First-principles data

HSE gives the ordered In0.125Ga0.875Sb (100) surface (F-43m, cubic) (top layer a half layer of Ga, then 4 Sb, from the bulk band edges) an E_vac − E_CBM of 3.9 eV.
HSE gives the MoSc2O6 (110) surface (P42/mnm, tetragonal) (top layer O, then 2 O, from the bulk band edges) a valence band maximum below the vacuum level of 8.2 eV.
HSE gives Sb at the Si position adjacent to H in an interstitial position in zinc-blende Si0.5Ge0.5 (long-range-ordered alloy) (remark: Sb_Si–H_i(0) can rearrange into a lower defect; Sb_Si–H_i can rearrange into a lower defect) a (2+/0) level relative to the valence band maximum of 0.07 eV and a (2+/0) level's depth below the conduction band minimum of 1.03 eV.
r²SCAN predicts that the Zn2Ir2RuMgY3 (011) surface (Amm2, orthorhombic) (top layer Ir, then Y) has a workfunction of 3.6 eV.